Task: estimate the DFT (r2SCAN) result for Zn3Ag5Ba2 (space group P-4m2, No. 115).
Answer: volume-normalised absorption cross-section of a small spherical particle in water over 400–700 nm 25 μm²/μm³ and volume-normalised absorption cross-section of a small spherical particle in water over 700–1350 nm 4.5 μm²/μm³

Task: estimate the DFT (r2SCAN) result for TlPdNd (space group P-62m, No. 189).
Answer: 6p orbital population per Tl atom (occupied states) 2.1 and occupied Tl 6p band centre relative to E_F -2.07 eV

Task: estimate the DFT (r2SCAN) result for NaBiP4O12 (space group P21/c).
Answer: formation energy from the elements -2.24 eV/atom

Task: estimate the DFT (r2SCAN) result for PtIrZr4 (space group P4/mcc, No. 124).
Answer: resistivity–mean free path product along the worst axis 18.8 ×10⁻¹⁶ Ω m²

Task: estimate the DFT (r2SCAN) result for Zn9Rh2La (space group I41/amd, No. 141).
Answer: computed energy band gap 0.00 eV

Task: estimate the DFT (r2SCAN) result for AlAuAg2Y4 (space group R-3m, No. 166).
Answer: CIELAB lightness L* 72, CIELAB a* (+ red, − green) 0.00, CIE 1976 b* coordinate 4 and CIE 1976 a,b chroma 4

Q: What does r2SCAN+rVV10 give for C12H10Cl2N2O6 (space group P-1, No. 2)?
A: The 2p orbital population per N atom (occupied states) is 3.7, the occupied N 2p band center relative to the valence band maximum is -5.22 eV, the 3p orbital population per Cl atom (occupied states) is 5.0 and the occupied Cl 3p band center relative to the valence band maximum is -2.92 eV.

Q: What does DFT (r2SCAN) give for RuNi2U (space group P4/mmm, No. 123)?
A: The N(E_F) with SOC is 0.33 per eV per atom.

Task: estimate the r2SCAN+rVV10 result for Y3SeBr4Cl3 (space group P3m1).
Answer: 4d orbital population per Y atom (occupied states) 1.7, 4p orbital population per Se atom (occupied states) 4.6, occupied Se 4p band center relative to the valence band maximum -0.36 eV, 4p orbital population per Br atom (occupied states) 5.4, occupied Br 4p band center relative to the valence band maximum -1.73 eV and 3p orbital population per Cl atom (occupied states) 5.4

Q: What does DFT (r2SCAN) give for Zn2Au2YSr (space group P-3m1, No. 164) (remark: metallic, and in good metals electrons carry most of the heat)?
A: The κ_el at 300 K from the Wiedemann–Franz relation is 32 W/mK, the K/G is 3.37, the speed of sound (longitudinal) is 3.28 km/s, the transverse wave speed c_T is 1.51 km/s, the average sound velocity is 1.70 km/s, the characteristic Debye temperature Θ is 179 K and the lower limit of lattice thermal conductivity is 0.44 W/mK.

Q: What does DFT (r2SCAN) give for Zr6MoZn (space group I4/mmm)?
A: The volume-normalised absorption cross-section of a small spherical particle in water over 400–700 nm is 13 μm²/μm³ and the volume-normalised absorption cross-section of a small spherical particle in water over 700–1350 nm is 3.8 μm²/μm³.

Task: estimate the DFT (r2SCAN) result for Zr6RhCu5 (space group Cmmm).
Answer: N(E_F) 0.76 per eV per atom

Q: What does DFT (r2SCAN) give for weberite-type NbNd3O7 (space group Pnma, No. 62)?
A: The elastic modulus c44 is 66.0 GPa, the elastic modulus c55 is 63.5 GPa and the elastic modulus c66 is 101 GPa.

Q: What does DFT (r2SCAN) give for La2H4S (space group R-3m, No. 166)?
A: The m_e* (∥ ab) is 3.8 mₑ and the electron effective mass along [001] is 0.45 mₑ.

Task: estimate the r2SCAN shifted to the HSE06 gap result for Sb3O4F (space group P2/c, No. 13).
Answer: optical absorption edge at 1 μm⁻¹ (direct transitions only) 3.93 eV, computed energy difference ΔE (absorption onset minus band gap) 0.21 eV, optical absorption edge at 10 μm⁻¹ (direct transitions only) 4.30 eV, direct optical absorption coefficient α at λ = 589 nm 0.00 per μm and ideal solar conversion efficiency of a 0.5 micron thick PV cell without phonon-assisted absorption 0.1 %

Task: estimate the DFT (r2SCAN) result for AlAu2Mg (space group P4/mmm, No. 123).
Answer: resistivity–mean free path product along the worst axis 9.79 ×10⁻¹⁶ Ω m²

Task: estimate the DFT (r2SCAN) result for HfBiGe2O8 (space group I-4m2, No. 119).
Answer: imaginary dielectric function ε_2 (interband only) at 3 eV 1.4 and imaginary dielectric function ε_2 (interband only) at 5 eV 1.0

Task: estimate the DFT (r2SCAN) result for Sn6Rh7Hf4 (space group Im-3m, No. 229).
Answer: N(E_F) 0.41 per eV per atom

Task: estimate the DFT (r2SCAN) result for AlGaCuHf (space group Pmmm, No. 47).
Answer: imaginary dielectric function ε_2 (interband only) at 3 eV 17 and imaginary dielectric function ε_2 (interband only) at 5 eV 11

Q: What does DFT (r2SCAN) give for PdRhNb6 (space group I4/mmm, No. 139)?
A: The PDOS(E_F) of niobium 4d orbitals per eV per atom of Nb is 1.04, the PDOS(E_F) of rhodium 4d orbitals per eV per atom of Rh is 0.63 and the PDOS(E_F) of palladium 4d orbitals per eV per atom of Pd is 0.51.

Q: What does r2SCAN with spin–orbit coupling give for TcK2RbO4 (space group I-42m, No. 121)?
A: The magnitude of the valence-band spin splitting is 13 meV, the valence-band spin-splitting coefficient α is 0.06 eV Å and the conduction-band spin splitting is 0.00 meV.

Task: estimate the DFT (r2SCAN) result for PbGd2F8 (space group C2/m).
Answer: average volume per atom 13.9 Å3/atom

Task: estimate the DFT (r2SCAN) result for α-MnS (space group Fm-3m).
Answer: rate of change of the band gap with pressure -42.8 meV/GPa, computed volumetric deformation potential of the energy gap 3.59 eV, computed rate of change of the minimum vertical gap with the natural logarithm of volume 3.52 eV, logarithmic volume derivative of the magnetic moment 0.22 and incompressibility K 83.8 GPa
When MnS (Fm-3m) is measured, the bulk modulus is 81 GPa (298 K, isothermal).

Task: estimate the DFT (r2SCAN) result for GaPtMn (space group P-6m2, No. 187).
Answer: imaginary dielectric function ε_2 (interband only) at 3 eV 13 and imaginary dielectric function ε_2 (interband only) at 5 eV 9.3